Simulation summary

[PBEsol] Rh2Sn3 (space group P6_3/mmc): ΔHf = -0.42 eV per atom
[rVV10] TaBSe (space group R-3m), two-dimensional structure, 1L: ΔHf = -0.66 eV per atom
[PBEsol] Ge2Si2C (space group Cm): ΔHf = 0.27 eV per atom
[HSE06] Hf2TiSiC4 (space group P3m1): ΔHf = -0.20 eV per atom
[HSE06] Mg2Cd2TeS3 (space group Cm) (remark: doubtful: it includes the strain energy of another functional's geometry): ΔHf = -1.01 eV per atom
[HSE06] indium vanadate (space group I4_1/a): ΔHf = -2.08 eV per atom
[r2SCAN+D3(BJ)-ATM] ScV2Ga4 (space group I4/mmm) (remark: doubtful: it includes the strain energy of another functional's geometry): ΔHf = -0.49 eV per atom
[N12] molybdenum(VI) oxide (space group Cc) (remark: doubtful): ΔHf = -1.90 eV per atom; vs expt.: MoO3 (MoO3 type, Pnma): formation enthalpy -745.6 kJ/mol (298 K)